Computed values

We ran r²SCAN-D4//ωB97X-D3(BJ) on the gas-phase EI fragmentation pathway AlHI + e⁻ → AlH + I⁺ + 2e⁻ (remark: not checked against measurements) and found that its thermochemical threshold energy at 0 K is 12.94 eV.
We ran ωB97M-V//ωB97X-D3(BJ) on the gas-phase ion-pair formation e⁻ + SiH3(Me-amd) → SiH2(Me-amd)⁺ + H⁻ + e⁻ (Me-amd: N,N'-dimethylacetamidinato) (remark: not checked against measurements) and found that its thermochemical threshold energy at 0 K is 7.42 eV.
When the gas-phase EI fragmentation pathway AuF2 + e⁻ → AuF + F⁺ + 2e⁻ is calculated with CCSD(T)//ωB97X-D3(BJ) (remark: not checked against measurements; includes a large, rough spin-orbit shift), the thermochemical threshold energy at 0 K is 20.18 eV.
We ran B2GP-PLYP-D3(BJ)//ωB97X-D3(BJ) on the gas-phase dissociative ionization e⁻ + IrMeF3 → IrMeF2⁺ + F + 2 e⁻ (remark: not checked against measurements; a ground state's spin is unsure) and found that its thermochemical threshold energy at 0 K is 12.49 eV.
We ran B2GP-PLYP-D3(BJ)//ωB97X-D3(BJ) on the gas-phase dissociative ionization e⁻ + SiMe3(NHMe) → SiMe3 + NHMe⁺ (rearranged) + 2 e⁻ (remark: not checked against measurements) and found that its thermochemical threshold energy at 0 K is 10.26 eV.
We ran PBE0-D3(BJ)//ωB97X-D3(BJ) on the gas-phase dissociative electron attachment e⁻ + SnF4(OH2) → SnF4⁻ + H2O (remark: not checked against measurements) and found that its thermochemical threshold energy at 0 K is -1.81 eV.
When the gas-phase dissociative electron attachment e⁻ + Si(OMe)3(OAc) → Si(OMe)3⁻ + OAc is calculated with PBE0-D3(BJ)//ωB97X-D3(BJ) (remark: not checked against measurements), the thermochemical threshold energy at 0 K is 3.79 eV.
We ran PBE0-D3(BJ)//ωB97X-D3(BJ) on the gas-phase dissociative electron attachment e⁻ + TaPhF4 → TaPhF3⁻ + F (remark: not checked against measurements) and found that its thermochemical threshold energy at 0 K is 4.83 eV.
We ran ωB97M-V//ωB97X-D3(BJ) on MoF2⁻ formation by electron attachment to gas-phase MoF2Cl with loss of a neutral chlorine atom (remark: not checked against measurements; a ground state's spin is unsure) and found that its thermochemical threshold energy at 0 K is 2.88 eV.
When the gas-phase dissociative ionization e⁻ + Ru(allyl)Br(CO)2 → RuBr(CO)2⁺ + allyl + 2 e⁻ is calculated with B2GP-PLYP-D3(BJ)//ωB97X-D3(BJ) (remark: not checked against measurements), the thermochemical threshold energy at 0 K is 11.26 eV.
We ran B2GP-PLYP-D3(BJ)//ωB97X-D3(BJ) on Br⁻ formation from gaseous SiClBr2I by electron-induced ion-pair dissociation, leaving SiClBrI⁺ (remark: not checked against measurements) and found that its thermochemical threshold energy at 0 K is 7.95 eV.
We ran ωB97M-V//ωB97X-D3(BJ) on the gas-phase dissociative ionization e⁻ + RhCl(CO)3 → Rh(CO)3⁺ + Cl + 2 e⁻ (remark: not checked against measurements) and found that its thermochemical threshold energy at 0 K is 10.98 eV.